DFT results

| Crystal | Symmetry | Case | Method | Remark | Result |
|---|---|---|---|---|---|
| LaSbP2 | Cm | (010) surface, 4.0 Å film | LAK | doubtful: the cells may differ in a second way, such as a distortion that only some of them made, so their differences needn't come from the stated change | theoretical band gap 0.72 eV |
| HfTiAsP | No. 164 | As-site Sb, substitution level 1/8 | r²SCAN+rVV10 | - | density of states within about 0.4 eV of the Fermi energy 0.330 states/eV per atom |